crystal, space group, theory, remark, formation energy [eV per atom]
YPdAs, P63mc, HSE06, doubtful: it includes the strain energy of another functional's geometry, -1.43
Ba₂SrNa, "Pmmm, orthorhombic", HSE06, doubtful: it relaxed to a cell whose proportions differ from the given one's by over 8%, 0.04
RbNa2As, Fm-3m, SevenNet-l3i5 (machine-learned potential), -, -0.33
TiPdPt, "P6₃/mmc, hexagonal", OFR2, doubtful: it includes the strain energy of another functional's geometry, -0.79
NbWPd2, Pmmm, RPA@r2SCAN, -, -0.12
Rb₄NbO₄, "C2/m, monoclinic", HSE06, -, -1.58
Hf₄PtZn, "P4/mmm, tetragonal", SOGGA, -, -0.47
CuAl2AsTe2, I-4m2, r²SCAN, -, -0.48
In₃AlSb₂As₂, "C2, monoclinic", rVV10, doubtful: it includes the strain energy of another functional's geometry, -0.16
CaY₂Ag₂Au, "I4mm, tetragonal", optB88-vdW, -, -0.57
MgZn2O3, Immm, r²SCAN, -, -2.05
LaWO₄, "Cmmm, orthorhombic", HSE06, -, -2.48
ZrTi₂Ru, "P4/mmm, tetragonal", PET-OMat-S (machine-learned potential), -, -0.34
MgZn2Se3, P3m1, r²SCAN, -, -1.04
ScCuGe, "P-62m, hexagonal", r2SCAN+rVV10, -, -0.72
SrPdPt₂O₆, "Cmmm, orthorhombic", r2SCAN+rVV10, -, -1.23